{"formula": "clean Cu(110)", "case": "adsorbed product of the step AlMe3 → AlMe2* + Me*, adsorption density 0.93 nm⁻²", "xc": "r2SCAN on r2SCAN+rVV10 geometries", "remark": "the product may have lower forms", "surface work function in the presence of the adsorbate [eV]": 4.11}